compound  space group  theory  result
BaAuGeTe3  #11  r2SCAN+rVV10  mean Bader charge (Ba) 1.37 e; mean Bader charge (Au) -0.30 e; mean Bader charge (Ge) 0.53 e; mean Bader charge (Te) -0.53 e
Ba2NiC2  #164  r²SCAN  mean Bader charge (Ba) 1.06 e; mean Bader charge (Ni) -0.30 e; mean Bader charge (C) -0.91 e